DFT results

With vdW-DF-C09, we obtain for BaCO₃ [Imm2] a formation energy of -2.49 eV atom⁻¹. In the lab, BaCO3 (Pnma) shows a formation enthalpy of -1213 kJ/mol (298 K). Calculations on Cu₂MgO₄ [Pmna] with HSE06 hybrid DFT yield a computed smallest direct gap of 2.452 eV. With r2SCAN meta-GGA, we obtain for CdGeBr₆ [R3̄] (remark: without LO-TO splitting) a highest optical phonon frequency at Γ of 195 cm^-1. With MACE-MPA-0 (machine-learned potential), we obtain for MoAs2 [P63/mmc] (remark: doubtful: it relaxed to a cell whose proportions differ from the given one's by over 8%) a formation energy of -0.20 eV atom⁻¹. Calculations on PbGe₃ [I4̄2d] with r2SCAN meta-GGA yield a lattice constant a of 6.020 angstrom, a c-axis length of 11.91 angstrom, a D_calc of 6.543 g cm⁻³, a mean NN distance of 2.541 angstrom and an average distance from Pb to its 4 nearest neighbors of 2.726 angstrom. Calculations on Ta₃NbSi₂ [Fmm2] (on the lattice of HfTa3Si2) with r2SCAN meta-GGA yield a mean NN distance of 2.620 angstrom and a mean distance d_avg of the 15 nearest atoms from the Nb site of 3.049 angstrom. Calculations on Au₃CuF₈ [C2/m] with r2SCAN+D3(BJ) yield an effective mass of electrons of 2.62 m_e. With r2SCAN+D3(BJ), we obtain for 2H-VSe₂ [P6₃/mmc] a magnetic moment of 0.33 μB per atom. With PBEsol on HSE06 bands with spin–orbit coupling, we obtain for Al₂GaInN₄ [Amm2] a direction-averaged μ_e at room temperature of 1050 cm2/V·s, an electron mobility μ_n (avg. in strained plane, T = 300 K) of 1080 cm2/V·s, an electron mobility perpendicular to the strained plane at room temperature of 991.5 cm2/V·s, a hole mobility μ_h at room temperature (averaged over directions) of 75.06 cm2/V·s, a mean μ_p within the strained plane at room temperature of 89.35 cm2/V·s and a mobility of holes along the normal to the strained plane at room temperature of 46.48 cm2/V·s. With DFT-LDA, we obtain for Al₃In₃P₂Sb₄ [P3m1] (on the lattice of Ga3Al3P2Sb4) a computed bandgap energy of 0.00 eV. Calculations on RhBaSi₃ [Fmm2] with PBEsol+DMFT yield a largest long-lived d-shell local moment in the paramagnetic state of 0.020 μB, a maximum instantaneous local moment of a d shell of 1.115 μB and a quasiparticle mass renormalization of 1.024. With PET-OMAD-S (machine-learned potential), we obtain for SnAl₂SrSi [I4mm] (remark: doubtful: it relaxed to a cell whose proportions differ from the given one's by over 8%) a V/N of 23.2 Å3/atom. With optPBE-vdW, we obtain for ZrSe₅ [Cmcm] (-1.6% uniaxial strain along [001]) an energy relative to the unstrained structure of 1.528 meV atom⁻¹ and a uniaxial normal stress (compression negative) of -1.090 GPa. With PET-OMat-S (machine-learned potential), we obtain for Ga₃NiPt₂Ti₃ [P6̄2m] (remark: without LO-TO splitting) a highest optical phonon frequency at Γ of 270 cm^-1. With r2SCAN meta-GGA, we obtain for AlIn2GaO6 [P-6m2] a formation energy of -2.26 eV atom⁻¹. With DFT-LDA, we obtain for Cd₃MgS₂Te₂ [Amm2] a formation energy of -0.63 eV atom⁻¹. Calculations on Ga₂ZnCuSr [I4̄m2] with PET-OMAD-S (machine-learned potential) (remark: without LO-TO splitting) yield a highest optical phonon frequency at Γ of 205 cm^-1. Calculations on In₂AuAg₃La₂Mg₂ [C2] with r2SCAN meta-GGA yield a min. optical phonon freq. at Γ (imag. as negative) of 37.79 cm^-1. With DFT-LDA, we obtain for Pb₂MgSe₃ [P3̄m1] (+2.4% biaxial strain in the (0001) plane, other dimensions held) an effective mass of electrons of 0.12 m_e. Calculations on ZrSc₄C₄ [I4/m] with HSE06 hybrid DFT yield a mean density of states in a window of roughly ±0.2 eV centred on E_F of 0.524 states/eV per atom. Calculations on W₅Ti₃ [Pmm2] with PET-OMAD-S (machine-learned potential) yield a formation energy of 0.02 eV atom⁻¹. Calculations on Fe₅Hf [F4̄3m] (+3.6% uniaxial strain along [110], other dimensions held) with DFT (PBEsol) yield a magnetic moment of 1.74 μB per atom. With r2SCAN meta-GGA, we obtain for AlGaNi₂ [P4/mmm] (remark: doubtful: two programs disagree under PBEsol) a c-axis length of 5.659 angstrom. Calculations on NiCrBaAs₂ [I4̄m2] with PBEsol+SOC yield a mean density of states in a window of roughly ±0.2 eV centred on E_F of 0.520 states/eV per atom, a largest single-site spin moment (m_max) of 2.340 μB and a magnitude of the largest atomic orbital magnetic moment of 0.038 μB. With HISS+SOC, we obtain for Sb₃AlN₃P [P3m1] a V/N of 21.4 Å3/atom. Calculations on TlRbSe [R3m] with DFT-LDA yield an effective mass of electrons of 0.46 m_e. With r2SCAN+rVV10, we obtain for ScY₂GaN₄ [Cm] a V/N of 12.7 Å3/atom. Calculations on AgCaAsO₄ [Cmcm] with r2SCAN meta-GGA yield a lattice constant a of 5.834 angstrom, a unit cell dimension b of 9.413 angstrom, a c-axis length of 7.067 angstrom, a D_calc of 4.909 g cm⁻³ and a mean NN distance of 1.864 angstrom. With OFR2, we obtain for Cs3K2AgSb2 [R-3m] (-4.5% biaxial strain in the (0001) plane) a V/N of 37.1 Å3/atom. Calculations on ZnHg₃Se₄ [R3m] with r2SCAN meta-GGA yield a lattice constant a of 4.270 angstrom, a c-axis length of 42.21 angstrom, a D_calc of 7.349 g cm⁻³ and a mean NN distance of 2.588 angstrom. With HSE06 hybrid DFT, we obtain for ZnCu₂Sc₃ [P4/mmm] a bulk elastic modulus of 84 GPa. Calculations on TlKS₃ [Cmc2₁] with PET-OMat-S (machine-learned potential) (remark: without LO-TO splitting) yield a highest optical phonon frequency at Γ of 446 cm^-1.